Formula; Case; Method; Remark; Isotropic ⁶⁷Zn hyperfine coupling constant [MHz]; Principal ⁶⁷Zn hyperfine coupling constant of smallest magnitude [MHz]; ⁶⁷Zn hyperfine tensor eigenvalue of second-largest magnitude [MHz]; Principal ⁶⁷Zn hyperfine coupling constant of largest magnitude [MHz]
a-InGaZnO4 (low density, 5.53 g/cc); "Zn atom (neighbours O at 1.93, 1.99, 2.02 and 2.14 Å; nearest metal Zn at 2.71 Å; 3.87 Å from the defect) at an O vacancy holding one H (charge 0; as H on metal; the missing O was bonded to 2 In and 1 Ga; nearest metals Ga at 1.7 Å, In at 2.6 Å, Ga at 2.9 Å, Zn at 3.2 Å and Ga at 3.5 Å)"; LAK on r2SCAN geometries; "not checked against measurements; a learned potential made the glass; it may ionize in a larger cell; the isotropic part lacks core polarization; this form is never the stable one in HSE06"; 21.2; 19.9; 20.9; 22.7
amorphous In-Ga-Zn oxide (In:Ga:Zn = 1:3:6); "Zn atom (neighbours O at 1.87, 2.00, 2.12, 2.18 and 2.33 Å; nearest metal Zn at 2.88 Å; 2.84 Å from the defect) at interstitial H (charge 0; as H on metal; nearest metals Zn at 1.7 Å, Zn at 1.7 Å, Ga at 2.8 Å, Zn at 2.8 Å and Zn at 3.1 Å)"; HSE06 on r2SCAN geometries; "a learned potential made the glass; the structure isn't a minimum in HSE06; the isotropic part lacks core polarization; this form is never the stable one in HSE06"; -4.8; -4.7; -4.8; -5.1
amorphous Ga-Zn oxide (Ga:Zn = 1:5); "Zn atom (neighbours O at 1.82, 1.87 and 2.02 Å; nearest metal Ga at 2.86 Å; 2.08 Å from the defect) at an O vacancy holding one H (charge 0; as H on metal; the missing O was bonded to 1 Ga and 3 Zn; nearest metals Ga at 1.7 Å, Zn at 2.1 Å, Zn at 2.1 Å, Zn at 2.5 Å and Ga at 3.2 Å)"; HSE06 on r2SCAN geometries; "not checked against measurements; a learned potential made the glass; the isotropic part lacks core polarization; this form is never the stable one in HSE06"; -6.1; -0.3; -7.4; -10.8
amorphous gallium zinc oxide with an atomic Ga:Zn ratio of 1:1; "Zn atom (neighbours O at 1.92, 1.93 and 2.00 Å; H at 1.67 Å; nearest metal Zn at 2.69 Å; 1.67 Å from the defect) at interstitial H (charge 0; as H on metal; nearest metals Zn at 1.7 Å, Zn at 1.9 Å, Ga at 3.1 Å, Zn at 3.4 Å and Ga at 3.6 Å)"; LAK on r2SCAN geometries; "a learned potential made the glass; the structure isn't a minimum in HSE06; the isotropic part lacks core polarization; this form is never the stable one in HSE06"; 29.1; 13.3; 23.1; 50.9
amorphous multicomponent oxide with In, Ga and Zn cations in a mole ratio of 5:1:6; "Zn atom (neighbours O at 1.91, 1.91 and 2.05 Å; nearest metal Zn at 2.87 Å; 1.92 Å from the defect) with the most spin in its sphere at an O vacancy (charge +1; the missing O was bonded to 1 In and 2 Zn; nearest metals Zn at 1.9 Å, Zn at 1.9 Å, In at 2.3 Å, Zn at 2.8 Å and Zn at 3.1 Å)"; HSE06 on r2SCAN geometries; "not checked against measurements; a learned potential made the glass; it may ionize in a larger cell; the isotropic part lacks core polarization; this form is never the stable one in HSE06"; 165; 155; 159; 181
amorphous indium zinc oxide with an atomic In:Zn ratio of 1:2; "Zn atom (neighbours O at 1.94, 1.98, 2.00 and 2.05 Å; H at 1.77 Å; nearest metal Zn at 2.71 Å; 1.77 Å from the defect) at interstitial H (charge 0; as H on metal; nearest metals Zn at 1.8 Å, Zn at 1.8 Å, Zn at 1.9 Å, Zn at 2.8 Å and In at 3.2 Å)"; LAK on r2SCAN geometries; "a learned potential made the glass; the isotropic part lacks core polarization; this form is never the stable one in HSE06"; -28.6; -12.9; -30.5; -42.4
amorphous In-Ga-Zn oxide (In:Ga:Zn = 1:3:2); "Zn atom (neighbours O at 1.92, 1.93, 1.96 and 2.08 Å; nearest metal Zn at 2.78 Å; 3.02 Å from the defect) at interstitial H (charge 0; as H on metal; nearest metals In at 2.2 Å, Ga at 2.7 Å, Ga at 2.9 Å, Zn at 3.0 Å and Zn at 3.0 Å)"; r²SCAN; "a learned potential made the glass; the isotropic part lacks core polarization; this form is never the stable one in HSE06"; -4.8; -4.5; -4.8; -5.0
amorphous Ga-Zn oxide (Ga:Zn = 1:2); "Zn atom (neighbours O at 1.90, 1.97, 2.01 and 2.07 Å; nearest metal Ga at 2.74 Å; 2.32 Å from the defect) at interstitial H (charge 0; as H on metal; nearest metals Zn at 1.8 Å, Zn at 2.3 Å, Zn at 2.4 Å, Ga at 2.7 Å and Ga at 2.8 Å)"; r²SCAN; "a learned potential made the glass; the structure isn't a minimum in HSE06; the isotropic part lacks core polarization; this form is never the stable one in HSE06"; -13.3; -11.3; -13.6; -15.0